A Zr atom (bonded to 6 O at 1.98 to 2.30 Å; 2.4 Å from the defect's centre; 3.2 Å into the amorphous Hf0.5Zr0.5O2 from the SiO2/Hf0.5Zr0.5O2 interface nearest the channel's lower face) at an O vacancy (charge +2; 0.9 Å into the amorphous Hf0.5Zr0.5O2 from the SiO2/Hf0.5Zr0.5O2 interface nearest the channel's lower face) in a stack of Hf0.5Zr0.5O2/SiO2 on Si(001) was studied in r2SCAN ΔSCF on HSE06 geometries (remark: atoms' shifts narrowly missed their lab check; one small model of the interface; includes a wider rearrangement of the stack; atoms move off their sites; a final state kept from drawing electrons into an empty level), where its core-level Zr 3d binding-energy shift (relative to the mean line inside the amorphous Hf0.5Zr0.5O2 without the defect) equals 0.23 eV.